Calculated properties

| formula | symmetry | functional | remark | energy of formation [eV/atom] | measured |
|---|---|---|---|---|---|
| O3-NaCoO2 | R-3m | DFT-PBE | - | -1.29 | - |
| zinc selenide | - | DFT (r2SCAN) | doubtful: it includes the strain energy of another functional's geometry | -0.84 | formation enthalpy = -163 kJ/mol (298 K) |
| monoclinic ZrPtS2Se2 | Pm | PBE+D3(BJ) | - | -0.89 | - |
| trigonal Fe2VN3 | P3m1 | MACE-MPA-0 (machine-learned potential) | - | -0.37 | - |